Q: What does r2SCAN shifted to the HSE06 gap give for tetragonal AgHgInF6 [P4_2nm]?
A: The calculated absorption onset energy minus bandgap is 0.53 eV, the optical absorption edge at 10 μm⁻¹ (direct transitions only) is 5.79 eV, the direct-transition absorption coefficient α(589 nm) is 0.00 per μm and the maximum theoretical PV efficiency for a 0.5-micrometer-thick absorber (direct absorption only) is 8.8 %.

Task: estimate the r2SCAN+rVV10 shifted to the HSE06 gap result for monoclinic KTlPbS2 [C2/m].
Answer: calculated absorption onset energy minus bandgap 0.18 eV, optical absorption edge at 10 μm⁻¹ (direct transitions only) 2.44 eV, direct-transition absorption coefficient α(589 nm) 4.0 per μm and maximum theoretical PV efficiency for a 0.5-micrometer-thick absorber (direct absorption only) 23.8 %